First-principles data

We ran r2SCAN+U+rVV10 on BaFeBO4 [P63] and found that its density is 4.80 g/cm³ and its energy above competing phases is 67 meV/atom.

We ran r2SCAN meta-GGA on ScAuF4 [Imma] and found that its density is 4.93 g/cm³, its energy above competing phases is 98 meV/atom and its cohesive energy is 4.83 eV/atom.

When Ta4CN3 [P-6m2] is calculated with r2SCAN meta-GGA, the density is 14.87 g/cm³, the energy above competing phases is 58 meV/atom, the cohesive energy is 7.86 eV/atom and the states at Fermi level is 0.18 per eV per atom.

When Cr5RbTe4Se4 [C2/m] is calculated with r2SCAN meta-GGA, the density is 5.50 g/cm³, the energy above competing phases is 19 meV/atom and the cohesive energy is 3.42 eV/atom.

We ran r2SCAN+rVV10 on NbTa4C3Sb [P-3m1] and found that its density is 12.25 g/cm³, its energy above competing phases is 45 meV/atom, its cohesive energy is 7.96 eV/atom and its states at Fermi level is 0.36 per eV per atom.

When TaK3S4 [I-43m] is calculated with r2SCAN+rVV10, the density is 3.14 g/cm³, the energy above competing phases is 33 meV/atom and the cohesive energy is 4.37 eV/atom.

When PtCa [Pm-3m] is calculated with DFT (PBE), the density is 9.16 g/cm³, the cohesive energy is 4.57 eV/atom and the states at Fermi level is 0.29 per eV per atom.

We ran r2SCAN+rVV10 on Ba3Ag2C6S4 [R-3m] and found that its density is 4.59 g/cm³, its energy above competing phases is 63 meV/atom and its cohesive energy is 5.72 eV/atom.

Experimentally, NH4F (solid, P63mc) has a density of 1.009 g/cm³ (298 K, hexagonal). We ran r2SCAN+rVV10 on ammonium fluoride (NH4F) [P-43m] and found that its density is 1.81 g/cm³, its energy above competing phases is -34 meV/atom and its cohesive energy is 3.47 eV/atom.

We ran r2SCAN+rVV10 on RuBa3Li [P63/mmc] and found that its density is 4.35 g/cm³, its energy above competing phases is 168 meV/atom and its cohesive energy is 2.83 eV/atom.

We ran r2SCAN meta-GGA on KMo2Se2 [P-6m2] and found that its density is 4.74 g/cm³, its energy above competing phases is 55 meV/atom and its cohesive energy is 4.24 eV/atom.

We ran r2SCAN meta-GGA on Al2Co2FeTi [P-3m1] and found that its density is 6.50 g/cm³, its energy above competing phases is 34 meV/atom and its cohesive energy is 4.79 eV/atom.

When NaBa2NCl2 [P63/mmc] is calculated with r2SCAN+rVV10, the density is 4.09 g/cm³, the energy above competing phases is 31 meV/atom and the cohesive energy is 3.96 eV/atom.

When MnCdO2 [C2/m] is calculated with r2SCAN+U, the density is 6.86 g/cm³ and the energy above competing phases is 27 meV/atom.

We ran r2SCAN+U on Ruddlesden-Popper MnSr2O4 and found that its density is 5.45 g/cm³.

When YAsOSe2 [P21/m] is calculated with r2SCAN meta-GGA, the density is 5.22 g/cm³, the energy above competing phases is 13 meV/atom and the cohesive energy is 4.74 eV/atom.

When NiLuP [P-6m2] is calculated with r2SCAN meta-GGA, the density is 9.18 g/cm³, the energy above competing phases is -73 meV/atom, the cohesive energy is 5.42 eV/atom and the states at Fermi level is 0.41 per eV per atom.

When VMgO2 [R-3m] is calculated with r2SCAN meta-GGA, the density is 4.67 g/cm³, the energy above competing phases is 10 meV/atom and the cohesive energy is 5.62 eV/atom.

We ran r2SCAN meta-GGA on Zr2V3Ir [P63/mmc] and found that its density is 8.85 g/cm³, its cohesive energy is 5.87 eV/atom and its states at Fermi level is 0.76 per eV per atom.

We ran r2SCAN+rVV10 on Heusler Ni2MgSb and found that its density is 7.75 g/cm³, its energy above competing phases is 116 meV/atom, its cohesive energy is 3.82 eV/atom and its states at Fermi level is 0.38 per eV per atom.

We ran r2SCAN+D4 on AsCl7 [P21/m] and found that its density is 2.05 g/cm³ and its energy above competing phases is 44 meV/atom.

When Sr2LaNbO6 [Pc] is calculated with r2SCAN meta-GGA, the density is 5.58 g/cm³, the energy above competing phases is 9 meV/atom and the cohesive energy is 6.40 eV/atom.

When GdBC [Cmmm] is calculated with r2SCAN meta-GGA, the density is 5.25 g/cm³, the energy above competing phases is 474 meV/atom, the cohesive energy is 6.00 eV/atom and the states at Fermi level is 0.32 per eV per atom.

When rock-salt tin arsenide is calculated with DFT (PBE), the density is 6.58 g/cm³, the energy above competing phases is 10 meV/atom, the cohesive energy is 3.13 eV/atom and the states at Fermi level is 0.33 per eV per atom.

In experiments on MnO(OH) (manganite (γ), P21/c), the density is 4.3 g/cm³. We ran r2SCAN+U+rVV10 on manganese(III) oxyhydroxide (MnO(OH)) [Cc] and found that its density is 3.98 g/cm³.

We ran r2SCANh on AgClF [Cmmm] and found that its density is 4.46 g/cm³.

We ran r2SCAN+rVV10 on AlLuSe3 [Pnma] and found that its density is 5.69 g/cm³, its energy above competing phases is 42 meV/atom and its cohesive energy is 4.79 eV/atom.

We ran DFT (PBE) on AgRb2AsSe4 [Fddd] and found that its density is 4.02 g/cm³, its energy above competing phases is 15 meV/atom and its cohesive energy is 2.78 eV/atom.

We ran r2SCAN+rVV10 on Be4YKN4 [P4/nbm] and found that its density is 3.15 g/cm³, its energy above competing phases is 7 meV/atom and its cohesive energy is 5.25 eV/atom.

When Ca2Ag3Pb [P6/mmm] is calculated with r2SCAN meta-GGA, the density is 6.85 g/cm³, the energy above competing phases is 66 meV/atom, the cohesive energy is 2.92 eV/atom and the states at Fermi level is 0.40 per eV per atom.

We ran r2SCAN meta-GGA on Mn3Cr2Se6 [R-3] and found that its density is 5.58 g/cm³ and its cohesive energy is 3.74 eV/atom.

When MgTiF6 [R-3] is calculated with r2SCAN meta-GGA, the density is 2.93 g/cm³, the energy above competing phases is -63 meV/atom and the cohesive energy is 5.22 eV/atom.